hybrid DFT (HSE06) run on orthorhombic VCaO₃ (100) (Pnma), 8.0 Å slab (remark: doubtful) finished: calculated band-gap energy = 0.7 eV
evGW@r²SCAN run on KAuSe (Cmcm) finished: calculated largest energy gap near the Fermi level = 3.154 eV, calculated energy gap between occupied and unoccupied states = 3.154 eV
DFT (r2SCAN) run on zinc-blende HgSe, substitutional tantalum impurity at the mercury site (TaHg), 1 of 16 replaced (remark: doubtful: the k-mesh, or the interpolation on it, may be too coarse) finished: cell length a = 6.219 angstrom, mean dopant-site bond length (CN = 4) = 2.451 angstrom, volumetric strain based on volume per atom = 1.687 %
DFT (PBEsol) run on BiNiLaBaO₆ (Cm), substitutional phosphorus impurity at the bismuth site (PBi), 1 of 4 replaced (remark: doubtful: the cells may be in different spin or electronic states, so their differences needn't come from the stated change) finished: substitution energy = -3.3 eV
PBEsol+DMFT run on AuMn₄C₂As (P6̄m2) finished: max. long-lived d moment (PM state) = 2.462 μB, highest instantaneous on-site magnetic moment of the d electrons = 2.922 μB
TPSS run on Ti₅Te₄ (I4/m) finished: average DOS within approximately ±0.4 eV of the Fermi level = 0.900 states/eV per atom
PBEsol+DMFT run on RhTaZr₂ (P4/mmm) finished: max. long-lived d moment (PM state) = 0.047 μB, highest instantaneous on-site magnetic moment of the d electrons = 1.218 μB, mass enhancement m*/m = 1.018
PBEsol+D3 run on SnCdO₃ (112̄0) (R3c), 5.5 Å slab (remark: doubtful: it includes the strain energy of another functional's geometry) finished: E_surf = 1.4 J m-2